{"compound": "Zr2CS MAX phase", "space_group": "P63/mmc", "system": "neutral C vacancy, 32-atom cell", "method": "optB88-vdW", "remark": "doubtful", "electronic DOS in a window of about ±0.4 eV centered on the Fermi energy [states/eV per atom]": 0.360}
{"compound": "N5 Ni4 Sc1", "space_group": "P4/mmm", "method": "r2SCAN meta-GGA", "electronic DOS in a window of about ±0.4 eV centered on the Fermi energy [states/eV per atom]": 0.856, "spin polarisation near the Fermi level [%]": 2.75, "largest local spin magnetic moment μ_spin [μB]": 0.285}
{"compound": "H1 Mo1", "space_group": "P4₂/mmc", "method": "DFT (PBEsol)", "electronic DOS in a window of about ±0.4 eV centered on the Fermi energy [states/eV per atom]": 0.550}
{"compound": "C6 Ta5 Zr1", "space_group": "P3̄m1", "method": "LAK", "electronic DOS in a window of about ±0.4 eV centered on the Fermi energy [states/eV per atom]": 0.283}
{"compound": "Au1 Sc1 Si1", "space_group": "P6̄2m", "method": "DFT-LDA", "electronic DOS in a window of about ±0.4 eV centered on the Fermi energy [states/eV per atom]": 0.276}
{"compound": "AlInGa2Cu2O8", "space_group": "Pm", "method": "DFT (PBEsol)", "electronic DOS in a window of about ±0.4 eV centered on the Fermi energy [states/eV per atom]": 0.350, "spin polarisation near the Fermi level [%]": -54.62, "largest local spin magnetic moment μ_spin [μB]": 0.541}
{"compound": "NiAs-type ScTe", "system": "sulfur substituting for tellurium (S_Te), 25% S doping, +1% biaxial strain in the (0001) plane", "method": "DFT-LDA", "electronic DOS in a window of about ±0.4 eV centered on the Fermi energy [states/eV per atom]": 0.730}
{"compound": "TaNbC2", "space_group": "P-6m2", "system": "neutral Nb-on-Ta antisite, 32-atom cell", "method": "DFT (PBEsol)", "electronic DOS in a window of about ±0.4 eV centered on the Fermi energy [states/eV per atom]": 0.390}
{"compound": "Ag", "space_group": "Fm3̄m", "system": "substitutional tin (Sn_Ag), 1 out of 27", "method": "BLYP", "remark": "doubtful", "electronic DOS in a window of about ±0.4 eV centered on the Fermi energy [states/eV per atom]": 0.258}
{"compound": "Hf1 N2 Nb1", "space_group": "P3̄m1", "system": "neutral vacant hafnium site (Vac_Hf), calculated in a cell of 32 atoms", "method": "revTPSS", "electronic DOS in a window of about ±0.4 eV centered on the Fermi energy [states/eV per atom]": 0.291}
{"compound": "L12 AgAu₃", "space_group": "Pm3̄m", "method": "DFT (PBE)", "electronic DOS in a window of about ±0.4 eV centered on the Fermi energy [states/eV per atom]": 0.285, "unscreened plasma energy averaged over polarisation directions [eV]": 8.013, "orientationally averaged ρλ figure of merit [10⁻¹⁶ Ω m²]": 9.678, "mixing enthalpy (reference states: Au and Ag, both in space group Fm3̄m) [meV/atom]": -46.28}
{"compound": "In3 P1 Sb2", "space_group": "P3m1", "system": "mercury substituting for indium (Hg_In) (next to 4 Sb), 1 out of 12", "method": "r2SCAN meta-GGA", "electronic DOS in a window of about ±0.4 eV centered on the Fermi energy [states/eV per atom]": 0.135}
{"compound": "C3 Ge5", "space_group": "Cm", "system": "arsenic substituting for carbon (As_C) (site 2 of 3), x_As = 16.7%", "method": "r2SCAN meta-GGA", "electronic DOS in a window of about ±0.4 eV centered on the Fermi energy [states/eV per atom]": 0.175}
{"compound": "O4 Pt1 Ru1", "space_group": "Cmmm", "system": "neutral vacant oxygen site (Vac_O) (next to 1 Pt and 2 Ru), calculated in a cell of 24 atoms", "method": "DFT (PBEsol)", "electronic DOS in a window of about ±0.4 eV centered on the Fermi energy [states/eV per atom]": 0.523}
{"compound": "hercynite (FeAl₂O₄)", "system": "bismuth substituting for iron (Bi_Fe), 1 out of 4", "method": "PBE+U", "remark": "doubtful", "electronic DOS in a window of about ±0.4 eV centered on the Fermi energy [states/eV per atom]": 0.166, "spin polarisation near the Fermi level [%]": -44.32}
{"compound": "C1 Ge3 Si4", "space_group": "R3m", "method": "DFT-LDA", "electronic DOS in a window of about ±0.4 eV centered on the Fermi energy [states/eV per atom]": 0.065}
{"compound": "LaMn2Si2", "space_group": "I4/mmm", "system": "Sb substituting for Si, under -1.5% of biaxial strain in the (001) plane, 25% Sb", "method": "r2SCAN meta-GGA", "electronic DOS in a window of about ±0.4 eV centered on the Fermi energy [states/eV per atom]": 0.476, "spin polarisation near the Fermi level [%]": -17.02, "total spin magnetic moment of the cell [μB]": 8.306, "largest local spin magnetic moment μ_spin [μB]": 2.282}
{"compound": "Nb1 S4 W1", "space_group": "P6̄m2", "system": "neutral hydrogen at an interstitial site (Hᵢ), calculated in a cell of 24 atoms", "method": "PBE+D3(BJ)", "electronic DOS in a window of about ±0.4 eV centered on the Fermi energy [states/eV per atom]": 0.270}
{"compound": "S4 Ta1 W1", "system": "niobium substituting for tantalum (Nb_Ta) in a sheet, 1 out of 6", "method": "DFT (PBE)", "electronic DOS in a window of about ±0.4 eV centered on the Fermi energy [states/eV per atom]": 0.388}
{"compound": "C2 Hf3 N2 Zr1", "space_group": "I4/mmm", "system": "sulfur substituting for nitrogen (S_N), 1 out of 8", "method": "DFT (PBEsol)", "electronic DOS in a window of about ±0.4 eV centered on the Fermi energy [states/eV per atom]": 0.224}
{"compound": "Al1 As1 Ga1 N1", "space_group": "P3m1", "system": "sulfur substituting for arsenic (S_As), x_S = 25%", "method": "DFT (PBE)", "electronic DOS in a window of about ±0.4 eV centered on the Fermi energy [states/eV per atom]": 0.160}
{"compound": "Ge7 Sn3", "space_group": "Imm2", "method": "PW91", "electronic DOS in a window of about ±0.4 eV centered on the Fermi energy [states/eV per atom]": 0.068}
{"compound": "NbSi2C3", "space_group": "I-4m2", "system": "Ta substituting for Nb, 1 in 5", "method": "SCAN", "electronic DOS in a window of about ±0.4 eV centered on the Fermi energy [states/eV per atom]": 0.364}
{"compound": "Si2CGe", "space_group": "P3m1", "system": "neutral C vacancy, 36-atom cell", "method": "DFT-LDA", "electronic DOS in a window of about ±0.4 eV centered on the Fermi energy [states/eV per atom]": 0.191}
{"compound": "Ge2 Ni1 Pd2 Ru1", "space_group": "P4̄m2", "system": "iron substituting for palladium (Fe_Pd), 1 out of 8", "method": "DFT (PBE)", "electronic DOS in a window of about ±0.4 eV centered on the Fermi energy [states/eV per atom]": 0.659, "spin polarisation near the Fermi level [%]": -16.78, "total spin magnetic moment of the cell [μB]": 4.302, "largest local spin magnetic moment μ_spin [μB]": 2.877}
{"compound": "TiNbC2", "space_group": "R-3m", "method": "r2SCAN meta-GGA", "electronic DOS in a window of about ±0.4 eV centered on the Fermi energy [states/eV per atom]": 0.302}
{"compound": "Mo3 S8 Ta1", "space_group": "P6̄m2", "method": "DFT-LDA", "electronic DOS in a window of about ±0.4 eV centered on the Fermi energy [states/eV per atom]": 0.174}
{"compound": "MgCdTe2", "space_group": "P4/mmm", "method": "TPSS", "electronic DOS in a window of about ±0.4 eV centered on the Fermi energy [states/eV per atom]": 0.173}
{"compound": "Ge1 Pd3 Pt3 Si2", "space_group": "P6̄", "method": "DFT (PBE)", "electronic DOS in a window of about ±0.4 eV centered on the Fermi energy [states/eV per atom]": 0.195}
{"compound": "W3Mo2N5", "space_group": "P-6m2", "system": "neutral Mo vacancy, 40-atom cell", "method": "DFT (PBEsol)", "electronic DOS in a window of about ±0.4 eV centered on the Fermi energy [states/eV per atom]": 0.475}
{"compound": "Hf5C2N3", "space_group": "C2/m", "system": "P substituting for N (site 2 of 2), 1 in 9", "method": "DFT-LDA", "electronic DOS in a window of about ±0.4 eV centered on the Fermi energy [states/eV per atom]": 0.241}
{"compound": "Ga2 H2 Sr1", "space_group": "P3̄m1", "system": "barium substituting for strontium (Ba_Sr), 1 out of 8", "method": "rSCAN", "electronic DOS in a window of about ±0.4 eV centered on the Fermi energy [states/eV per atom]": 0.047}